[one-shot HSE06 on r2SCAN+rVV10 orbitals and geometries] freestanding (001)-oriented brookite (Pbca) TiO₂ film 6 cation layers thick, orientation given in the axes of a 9.2 × 5.4 × 5.1 Å cell, both faces clean (remark: not checked against measurements; one-shot gaps come out too wide in this compound; the k-mesh can miss a band edge): mean of the top- and bottom-surface EAs = 3.89 eV, calculated bandgap energy (counting any surface states) = 4.3 eV
[HSE06 hybrid DFT] interstitial O in a-InGaZnO₄ at a reduced density of 5.53 g/cm³, peroxide-type site, coordination in charge state 0: O_a (Ga 1.91 Å, Zn 2.02 Å), O_b (Zn 1.90 Å, In 2.20 Å) (remark: a learned potential made the glass; not checked against measurements, and a related check on crystals missed; a single hole may be bound too weakly; one site in one model; includes a lasting rearrangement of the glass; a lower form of another sort isn't counted): E_CBM - E(0/1-) = 0.81 eV, E_CBM - E(1-/2-) = 1.63 eV, E(0/1-) - E_VBM = 1.79 eV, E(1-/2-) - E_VBM = 0.98 eV
[PBEsol ΔSCF on r2SCAN+rVV10 geometries] dehydrated amorphous SiO₂ with strained, exposed Si sites and 1.4 free OH/nm², Hf atom (bonded to 4 I, and to O of the surface) of intact adsorbed HfI4, surface coverage 0.69 nm⁻² (remark: not checked against measurements; one small patch, and a learned potential made the glass; the surface is metastable, as it has a lower form; at best metastable, as a reacted form is lower; less sure for a transition metal in a compound): XPS chemical shift of Hf 4f7/2 vs. Hf bonded to 4 I in HfI₄(g) = -0.55 eV
[rev-vdW-DF2 with spin-orbit coupling] a 5-layer stack of MoS2 in AbA CaC BcB CbC BcB stacking, sites lettered from the bottom, anions in capitals (remark: not checked against measurements): energy of the conduction band bottom at 0.53 of the Γ-to-K line with the top-side vacuum level set to zero = -4.592 eV, CBM weight on layer 1 from the bottom = 3 %, CBM weight on layer 2 from the bottom = 13 %, CBM weight on layer 3 from the bottom = 37 %, CBM weight on layer 4 from the bottom = 32 %, CBM weight on layer 5 from the bottom = 15 %
[ωB97M-V//ωB97X-D3(BJ)] gaseous Ge(dmamp)⁻, rearranged, anion of: (1-dimethylamino-2-methyl-2-propoxo)germanium: ground state multiplicity M = 3
[PBE0-D3(BJ)//ωB97X-D3(BJ)] gas-phase dissociative ionization e⁻ + Ti(OMe)4(OH2) → Ti(OMe)4 + H2O⁺ + 2 e⁻ (remark: not checked against measurements): thermodynamic threshold energy at 0 K = 12.69 eV
[ωB97M-V//ωB97X-D3(BJ)] reaction CHFClI⁺(g) → CHFI⁺(g) + Cl(g) (remark: not checked against measurements): fragmentation energy at 0 K = 1.68 eV
[r2SCAN ΔSCF on r2SCAN+rVV10 geometries] bare CoSi2(111), ending in a Si-Co-Si trilayer, surface Co atom (bonded to H and 7 Si; 0.6 Å below the adsorbate-free surface's top heavy atom) beside reacted SiH2(NEt2)2 (split into C8H21N2Si (on Co and Si) and H (on Co)), coverage 0.91 per nm² (remark: its lab check passed, but had no case like this; other products may be lower): ΔBE(Co 2p3/2) vs. the substrate peak = 0.02 eV, Co 2p3/2 initial-state shift vs. the substrate line = 0.10 eV, final-state relaxation term in BE(Co 2p3/2) − BE(substrate Co 2p3/2) = -0.08 eV
[rev-vdW-DF2] Hf(OiPr)4 adsorbed on Ru(0001), with a quarter layer of O in hcp hollows (2×2), intact molecule, surface coverage 0.57 nm^-2 (remark: not checked against measurements; counts from the monomer, though the vapour can be largely dimers): adsorption energy (negative if bound) = -2.66 eV
[PBEsol on HSE06 geometries] diamond cubic Si [Fd-3m], vacancy of Si next to interstitial O, charge -1, spin 1/2, about C2v symmetry, nucleus: Si with 3 Si at 2.33 to 2.38 Å, with the most spin, mean of 2 alike: atomic spin population (Voronoi partitioning) = 0.195 electrons
[PW6B95-D3(BJ)//ωB97X-D3(BJ) (ωB97X-V for some structures)] the reactant complex of the gas-phase oxidative addition Ni(PF3)3 + HI → NiHI(PF3)3, singlet (remark: not checked against measurements): enthalpy relative to the separated reactants at 298 K = -56.5 kJ mol⁻¹
[transition-state theory on r2SCAN-D4//PBE0-D3(BJ) with Lindemann falloff] gas-phase reaction Al(MeCp)Cl2 → AlHCl2 + cyclo[C(CH2)CHCHCHCH] (remark: the same calculation in ωB97M-V missed its lab check on main-group rates; the saddle lies below the separated products; a bond opens before this saddle, over an unknown barrier): log10 of the upper-bound first-order rate constant (s⁻¹) at 300 °C under 100 Pa of N₂ = -4.7
[rev-vdW-DF2 on r2SCAN+rVV10 geometries] non-crystalline Hf₂Si₂O₅N₂, reaction Hf-N + H2O → Hf-OH + H-N of one molecule with one Hf-N bond, at one bond of length 2.01 Å chosen for a low saddle-point energy, nearest neighbours 3 O and 2 N for the attacked Hf and 4 Hf for the leaving N (at 96°, 103° and 151° relative to the bond) (remark: the same calculation in r2SCAN+rVV10 missed its lab check on reaction energies; a learned potential made the glass; other bonds change too; the search is unsure in glasses with a metal; the attacked bond doesn't fully break): energy change on reaction, starting from the free gas and the gas-free glass (negative when favoured) = -1.41 eV
[RPBE on rescaled r2SCAN geometries] IrAl [Pm-3m], free-standing 0.64 nm thick (110) film, 3 atomic layers, with 7.9 H atoms/nm² adsorbed in an ordered layer on the top face, 300 K, current along [001] (remark: not checked against measurements): ballistic conductance per unit width = 7.47 G₀/nm, Sharvin conductance per unit area = 0.900 ×10¹⁵ S/m², bulk-normalized ballistic conductance per area = 2.61, electrical conductivity normalized to the bulk value for the same constant relaxation time = 1.99, ballistic conductance normalised by that of the bare film for the same transport direction = 0.864
[transition-state theory with Eckart tunneling on ωB97M-V//ωB97X-D3(BJ)] the gas-phase reaction MoOCl4 + C6H5OH → Mo(OC6H5)(OH)Cl4, second reactant: a molecular model of a phenolic hydroxyl; surface modeled: an oxidised carbon mask, or a resist (remark: not checked against measurements): base-10 logarithm of the limiting high-pressure rate constant k_∞ in cm³ molecule⁻¹ s⁻¹ at 100 °C = -30.9, base-10 logarithm of the limiting high-pressure rate constant k_∞ in cm³ molecule⁻¹ s⁻¹ at 200 °C = -27.8, base-10 logarithm of the limiting high-pressure rate constant k_∞ in cm³ molecule⁻¹ s⁻¹ at 300 °C = -25.7, base-10 logarithm of the limiting high-pressure rate constant k_∞ in cm³ molecule⁻¹ s⁻¹ at 400 °C = -24.2
[ωB97M-V//ωB97X-D3(BJ)] gas-phase dissociation GaMe2(OEt) → GaMe2 + OEt (remark: not checked against measurements; a structure keeps a stray imaginary mode): bond dissociation energy at 0 K = 4.00 eV
[r2SCAN+rVV10] zirconium-doped wurtzite Al₀.₇₅Sc₀.₂₅N (6.25% of the cation sites) with 2.08% compensating cation vacancies, film orientation (0001), +1% biaxial strain, Al₃₂Sc₁₂Zr₃N₄₈ simulation cell, one quasi-random structure (remark: this method missed its lab check): high-frequency dielectric constant perpendicular to the c axis = 5.06, high-frequency dielectric constant parallel to the c axis = 5.36
[r2SCAN+rVV10] wurtzite AlN doped with Y (16.7% of all cation sites), with the dopants filling adjacent c-planes in sequence, single-domain configuration, supercell of Al₄₀Y₈N₄₈, σ_ij = 0 for all components: clamped-ion piezoelectric constant e33 = -0.52 C/m², e33^int = 1.84 C/m², unrelaxed-ion elastic constant C33 = 407 GPa
[r2SCAN+rVV10] gadolinium-doped HfO₂, monoclinic P21/c polymorph, 6.25% cation-site substitution, 1.56% of O sites vacant as compensation, Hf₃₀Gd₂O₆₃ SQS supercell, one configuration, matched to the polar phase's (001) plane at -3% biaxial strain, own lowest-energy orientation (remark: not checked against measurements): short lattice constant of the pseudocubic cell = 4.885 Å, intermediate pseudocubic lattice constant = 5.093 Å, longest pseudocubic lattice parameter = 5.420 Å
[DD-RSH-CAM] zincblende InP, tungsten replacing indium (W_In) (remark: spin-orbit coupling matters here, and is left out; less sure for a partly filled d or f shell): E(1+/0) - E_VBM = 1.23 eV, E_CBM - E(1+/0) = 0.22 eV
[ωB97X-D3(BJ)] gaseous PtHMe3, name: hydridotrimethylplatinum: net atomic charge of platinum in the Hirshfeld scheme = 0.46 e, Hirshfeld charge on the terminal H atom bonded to the central Pt = -0.17 e, least positive partial charge on a single methyl ligand from Hirshfeld population analysis = -0.28 e, highest signed partial charge on one Me ligand (Hirshfeld partitioning) = -0.01 e
[scalar-relativistic MP2] an isolated pair of neutral He and Mn atoms, lowest electronic state found, relative to the separate atoms (remark: not checked against measurements): interaction potential at an internuclear distance of 2 Å = 0.805 eV, interaction potential at an internuclear distance of 2.2 Å = 0.532 eV, interaction potential at an internuclear distance of 2.4 Å = 0.347 eV, interaction potential at an internuclear distance of 2.6 Å = 0.222 eV, interaction potential at an internuclear distance of 2.8 Å = 0.139 eV, interaction potential at an internuclear distance of 3 Å = 0.084 eV
[ωB97X-D3(BJ)] the gas-phase ligand exchange Rh(CH2CHCH2)3 + AlCl3 → Rh(CH2CHCH2)2Cl + Al(CH2CHCH2)Cl2: TS entropy at 298 K and 1 bar relative to separated reactants (singlet pathway, step 1 of 2) = -189.1 J/(mol K), ZPE contribution to ΔH‡ referenced to infinitely separated reactants (singlet channel, step 1 of 2) = 5.0 kJ mol⁻¹
[DD-PBE0] an O vacancy holding two H in amorphous In-Ga oxide (In:Ga = 2:1), mean over sites (remark: a learned potential made the glass; not checked against measurements; in r2SCAN it would probably ionise first at most sites): ΔE‡ of the lowest-barrier H hop among metals, defect charge 0 = 0.93 eV